Computed values

GGA-PBEsol predicts that the (100) surface of YNiGe2 [Cmcm] (8.1 Å film) has a surface energy of 1.42 J/m².
r²SCAN+rVV10 gives the SrNiF4(010) surface [No. 36] (14.3 Å film) (remark: not the ground state; doubtful: it includes the strain energy of another functional's geometry) a surface energy of 0.55 J/m².
r²SCAN predicts that the (100) surface of MgSO4 [I-4] (5.2 Å film) has a surface energy of 0.33 J/m².
HSE predicts that the IrCo(010) surface [No. 62] (8.4 Å film) (remark: doubtful: it includes the strain energy of another functional's geometry) has a surface energy of 1.59 J/m².